## simple cubic tin
WC results
mean Fermi velocity: 13.15 10⁵ m/s

## In2GaAlSb4 (Pmm2)
MACE-MPA-0 (machine-learned potential) results
shear modulus (Hill average): 20.71 GPa
Young's modulus (Hill average): 53.96 GPa
Poisson's ratio (Hill average): 0.303
Vickers hardness (empirical estimate): 3.127 GPa
longitudinal speed of sound in a polycrystal: 3.775 km/s
transverse speed of sound in a polycrystal: 2.007 km/s

## tetragonal Ge2PbSiN4 (#82)
r²SCAN+SOC results
remark: doubtful: it includes the strain energy of another functional's geometry
energy of formation: 0.07 eV/atom

## Zn6S5Te (Cm), +1% uniaxial strain along [100]
PET-OMAD-S (machine-learned potential) results
volume: 20.6 Å³/atom

## ScAlN2 (R-3m), +1% biaxial strain in the (10-10) plane
MACE-MPA-0 (machine-learned potential) results
energy relative to the unstrained cell: 2.963 meV/atom
mean in-plane stress, positive in tension: 4.661 GPa

## Zr2Mo2InTe8 (Imm2), -0.5% biaxial strain in the (001) plane
DFT-PBE results
longest distance from Mo to its first shell of neighbours: 3.288 Å
strain normal to the (001) plane: 0.435 %

## orthorhombic ordered Sc0.8In0.2N (#71), biaxial ε_∥ = +1.5%, (001) plane
MACE-MPA-0+D3(BJ) (machine-learned potential) results
energy relative to the unstrained cell: 7.378 meV/atom
mean in-plane stress, positive in tension: 6.721 GPa

## tetragonal Ba2ScVN4 (#99), biaxial ε_∥ = -3.6%, (100) plane
PET-OMAD-S (machine-learned potential) results
volume: 15.3 Å³/atom